{"formula": "tetragonal KNaCdSnS4", "sg": "I-4", "case": "sheared by +0.75% between the [100] and [001] axes", "xc": "HSE06 hybrid DFT", "average electron effective mass [mₑ]": 0.30}
{"formula": "monoclinic BaSrTl4Se4", "sg": "P2/m", "xc": "HSE06 hybrid DFT", "average electron effective mass [mₑ]": 0.44}
{"formula": "Mg4HgPbSe4Te2", "sg": "Cm", "case": "+3% biaxial strain in the (010) plane", "xc": "rSCAN", "average electron effective mass [mₑ]": 0.26}
{"formula": "trigonal InSiO3", "sg": "P-31m", "xc": "LAK", "average electron effective mass [mₑ]": 0.36}
{"formula": "orthorhombic MgZn3STe3", "sg": "Amm2", "case": "+2% [100] uniaxial strain, lateral dimensions fixed", "xc": "DFT (PBEsol)", "average electron effective mass [mₑ]": 0.10}
{"formula": "trigonal CaSnTeO6", "sg": "P312", "case": "+3% [1-100] uniaxial strain, lateral dimensions fixed", "xc": "r2SCAN meta-GGA", "average electron effective mass [mₑ]": 0.41}
{"formula": "HgCl2", "sg": "Cmc21", "xc": "rev-vdW-DF2", "average electron effective mass [mₑ]": 0.55}
{"formula": "SiCl3", "sg": "R-3", "case": "-0.8% biaxial strain in the (0001) plane", "xc": "r²SCAN+D3(BJ)", "average electron effective mass [mₑ]": 1.41}